Calculated properties

Compound & Space group & System & Method & Remark & Result \\
\hline
orthorhombic Co6Ga5Ge & Cmmm, no. 65 & - & HSE06 & doubtful: it includes the strain energy of another functional's geometry & formation energy -0.13 eV per atom \\
tetragonal Y3Pd2Ga & P4/mmm, no. 123 & Zr dopant on an Y site (8-fold site), 1 in 12 & GAM & - & density of states within about 0.4 eV of the Fermi level 0.760 states/eV per atom \\
tetragonal CdHg2SeTe2 & I-4m2, no. 119 & vanadium dopant on a Cd site, 1 in 5 & LDA & doubtful: it includes the strain energy of another functional's geometry & substitution energy 1.36 eV \\
MnCo2Ge & Fm-3m & Ag substituting for Ge, 1 in 8 & r2SCAN & - & substitution energy 3.00 eV \\